compound, case, functional, remark, out-of-plane IR intensity per cell [km/mol]
a-SiO2 surface at a coverage of 4.1 OH/nm², "band of the twist of CH2 bonded to C and Si (mixed with the rock of CH3 bonded to C; the lower in wavenumber of 2 such; one mode per cell) at the reacting site after the step O-H* + O-Si(nPr)Cl2* → (O)2Si(nPr)Cl* + HCl (earlier: Si(nPr)Cl3 binds at O-H and loses Cl as HCl), supercell cross-section 1.5 nm²", PBEsol, "not checked against measurements; one small patch, and a learned potential made the glass; the product may have lower forms", 1.1